Simulation summary

## Zr3NbSn2C2 (P3m1)
r2SCAN results
Sn 5p electron count per atom (filled states): 2.7
centroid of the occupied Sn 5p PDOS (E_F = 0): -3.17 eV
C 2p electron count per atom (filled states): 3.2
centroid of the occupied C 2p PDOS (E_F = 0): -3.75 eV

## V4SnC2S (P-6m2)
r2SCAN results
C 2p electron count per atom (filled states): 3.4
centroid of the occupied C 2p PDOS (E_F = 0): -4.57 eV
S 3p electron count per atom (filled states): 4.6
centroid of the occupied S 3p PDOS (E_F = 0): -5.75 eV

## CaYRhGe2 (C2/m)
r2SCAN results
Ge 4p electron count per atom (filled states): 3.2
centroid of the occupied Ge 4p PDOS (E_F = 0): -2.70 eV

## K2TaPN4 (I-4)
r2SCAN results
N 2p electron count per atom (filled states): 4.4
centre of gravity of the occupied N 2p states with respect to the top of the valence band: -2.97 eV

## BaAu2ZnGa (I-4m2)
r2SCAN results
Ba 5p electron count per atom (filled states): 6.0
centroid of the occupied Ba 5p PDOS (E_F = 0): -13.66 eV
Au 5d electron count per atom (filled states): 9.7
centroid of the occupied Au 5d PDOS (E_F = 0): -4.83 eV
Zn 3d electron count per atom (filled states): 10
centroid of the occupied Zn 3d PDOS (E_F = 0): -7.56 eV

## braunite (Mn7SiO12)
r2SCAN+U results
Mn 3d electron count per atom (filled states): 4.9
centre of gravity of the occupied Mn 3d states with respect to the top of the valence band: -3.99 eV
Si 3p electron count per atom (filled states): 0.9
centre of gravity of the occupied Si 3p states with respect to the top of the valence band: -6.24 eV
O 2p electron count per atom (filled states): 5.1
centre of gravity of the occupied O 2p states with respect to the top of the valence band: -4.27 eV

## Ba2LaGaSe5 (P-1)
r2SCAN+rVV10 results
Ba 5p electron count per atom (filled states): 6.0
centre of gravity of the occupied Ba 5p states with respect to the top of the valence band: -12.31 eV
La 5d electron count per atom (filled states): 1.8
La 4f electron count per atom (filled states): 0.2
centre of gravity of the occupied La 4f states with respect to the top of the valence band: -0.88 eV
Ga 4s electron count per atom (filled states): 1.0

## Zr3Ag2Zn4 (P-3m1)
r2SCAN results
Zr 4d electron count per atom (filled states): 3.6
centroid of the occupied Zr 4d PDOS (E_F = 0): -2.03 eV
Ag 4d electron count per atom (filled states): 9.8
centroid of the occupied Ag 4d PDOS (E_F = 0): -5.49 eV
Zn 3d electron count per atom (filled states): 9.9
centroid of the occupied Zn 3d PDOS (E_F = 0): -7.73 eV

## Zr4Ni7Ge6 (Im-3m)
r2SCAN results
Zr 4d electron count per atom (filled states): 3.2
centroid of the occupied Zr 4d PDOS (E_F = 0): -2.84 eV
Ni 3d electron count per atom (filled states): 8.8
centroid of the occupied Ni 3d PDOS (E_F = 0): -2.38 eV
Ge 4s electron count per atom (filled states): 1.4
centroid of the occupied Ge 4s PDOS (E_F = 0): -9.48 eV

## Cu3Cr4S8 (R3m)
r2SCAN results
Cu 3d electron count per atom (filled states): 9.6
centroid of the occupied Cu 3d PDOS (E_F = 0): -2.28 eV
Cr 3d electron count per atom (filled states): 4.7
centroid of the occupied Cr 3d PDOS (E_F = 0): -2.48 eV
S 3p electron count per atom (filled states): 4.7
centroid of the occupied S 3p PDOS (E_F = 0): -3.66 eV

## Na2NiRh2Se6 (C2/m)
r2SCAN results
Ni 3d electron count per atom (filled states): 8.5
centre of gravity of the occupied Ni 3d states with respect to the top of the valence band: -2.48 eV
Rh 4d electron count per atom (filled states): 7.9
centre of gravity of the occupied Rh 4d states with respect to the top of the valence band: -2.25 eV
Se 4p electron count per atom (filled states): 4.5
centre of gravity of the occupied Se 4p states with respect to the top of the valence band: -2.96 eV

## CuVO3F (P-1)
r2SCAN+U results
Cu 3d electron count per atom (filled states): 9.1
centre of gravity of the occupied Cu 3d states with respect to the top of the valence band: -3.04 eV
V 3d electron count per atom (filled states): 2.8
centre of gravity of the occupied V 3d states with respect to the top of the valence band: -3.46 eV
O 2p electron count per atom (filled states): 4.8
centre of gravity of the occupied O 2p states with respect to the top of the valence band: -2.62 eV